Compound & Symmetry & Functional & Result \\
\hline
CsH3PO3F & P21/c & r²SCAN+rVV10 & F-site V$_{zz}$ 14.6 ×10²¹ V/m²; electric field gradient asymmetry η at the fluorine nucleus 0.03 \\
monoclinic Hf$_{4}$InN & P2/m, monoclinic & r²SCAN & In-site V$_{zz}$ -8.90 ×10²¹ V/m²; electric field gradient asymmetry η at the indium nucleus 0.84; magnitude of the In quadrupole coupling constant 166 MHz; maximum indium nuclear quadrupole resonance (NQR) frequency 26.0 MHz; N-site V$_{zz}$ -1.92 ×10²¹ V/m²; electric field gradient asymmetry η at the nitrogen nucleus 0.33 \\
hexagonal Y$_{3}$CoAl$_{3}$Si$_{2}$ & P$\bar{6}$2m, hexagonal & r²SCAN & Y-site V$_{zz}$ 1.87 ×10²¹ V/m²; electric field gradient asymmetry η at the yttrium nucleus 0.92; Co-site V$_{zz}$ 4.45 ×10²¹ V/m²; electric field gradient asymmetry η at the cobalt nucleus 0.00; magnitude of the Co quadrupole coupling constant 45.2 MHz; maximum cobalt nuclear quadrupole resonance (NQR) frequency 9.68 MHz \\
orthorhombic Ni$_{5}$PtZn$_{2}$ & Cmmm, orthorhombic & r²SCAN & Zn-site V$_{zz}$ 1.14 ×10²¹ V/m²; electric field gradient asymmetry η at the zinc nucleus 0.26; magnitude of the Zn quadrupole coupling constant 3.35 MHz; maximum zinc nuclear quadrupole resonance (NQR) frequency 0.993 MHz \\
cubic La$_{4}$Pd$_{12}$Zn & Im$\bar{3}$m, cubic & r²SCAN & La-site V$_{zz}$ -2.07 ×10²¹ V/m²; electric field gradient asymmetry η at the lanthanum nucleus 0.00; magnitude of the La quadrupole coupling constant 10.3 MHz; maximum lanthanum nuclear quadrupole resonance (NQR) frequency 2.21 MHz; Zn-site V$_{zz}$ 0.00 ×10²¹ V/m² \\
monoclinic C$_{11}$H$_{13}$CuNO$_{6}$ & P2$_{1}$, monoclinic & r²SCAN+rVV10 & N-site V$_{zz}$ -6.04 ×10²¹ V/m²; electric field gradient asymmetry η at the nitrogen nucleus 0.62; magnitude of the N quadrupole coupling constant 2.98 MHz; maximum nitrogen nuclear quadrupole resonance (NQR) frequency 2.70 MHz; Cu-site V$_{zz}$ -12.7 ×10²¹ V/m²; electric field gradient asymmetry η at the copper nucleus 0.18 \\
cubic RuTeSe & P2$_{1}$3, cubic & r²SCAN & Se-site V$_{zz}$ 21.0 ×10²¹ V/m²; electric field gradient asymmetry η at the selenium nucleus 0.00 \\
rhombohedral La$_{3}$Ni$_{2}$Al$_{7}$ & R$\bar{3}$m, rhombohedral & r²SCAN & Ni-site V$_{zz}$ 0.58 ×10²¹ V/m²; electric field gradient asymmetry η at the nickel nucleus 0.00; magnitude of the Ni quadrupole coupling constant 2.26 MHz; maximum nickel nuclear quadrupole resonance (NQR) frequency 1.13 MHz \\